compound & symmetry & case & functional & remark & result \\
\hline
TaNi₅ (100) & C2/m, No. 12 & 7.6 Å slab & HSE06 & - & WF 4.6 eV \\
HfV₃O₈ & Cm, No. 8 & neutral v_V (site 1 of 3), 36-atom cell, chemical potentials of the pure elements & r2SCAN & doubtful & E_f 4.6 eV \\
BaVAsO₆ (112̄0) & P312, No. 149 & 5.0 Å slab & PBEsol & - & VBM depth below vacuum 7.8 eV \\
RbBeF₃ & P2₁2₁2₁, No. 19 & - & PBEsol & - & volume 16 Å³ per atom \\
Ga8PAs7 & R3 & Ge substituting for As (site 1 of 3), 1 in 14 & PBEsol & - & unit cell dimension a 9.702 Å; lattice constant c 11.97 Å; average bond length at the dopant site (4 nearest neighbors) 2.457 Å; lattice volume change on a per-atom basis -0.265 % \\
WFePt₂ (110) & P4/mmm, No. 123 & 7.7 Å slab & r2SCAN & - & DOS within ~0.2 eV of E_F 0.639 states/eV per atom; near-E_F spin polarization -27.09 %; maximum spin magnetic moment on a single atom 3.388 μ_B \\
Sn₃Si₄Ge₇ & R3, No. 146 & - & revTPSS & - & calculated widest gap in the density of states around E_F 0.460 eV; calculated ε(lowest unoccupied) − ε(highest occupied) 0.460 eV \\
MgLa2Ga2 & - & (100) film, about 8 Å thick (on the ordered crystal's own axes), with Sn for the outermost Ga & LDA & - & WF 3.3 eV \\
Ba9In4 & I4/m & (101) surface, 16.2 Å film & LDA & - & WF 0.8 eV \\
BaAg2GaGe & P4/nmm & (100) surface, 9.1 Å film & r2SCAN-L & - & DOS within ~0.2 eV of E_F 0.644 states/eV per atom \\
SrZnOTe (100) & Cmc2₁, No. 36 & 10.6 Å slab & MACE-MPA-0+D3(BJ) (machine-learned potential) & - & specific surface energy 0.7 J/m² \\
Ca₂MgNi₂ (100) & Immm, No. 71 & 8.3 Å slab & r2SCAN+rVV10 & - & WF 3.2 eV \\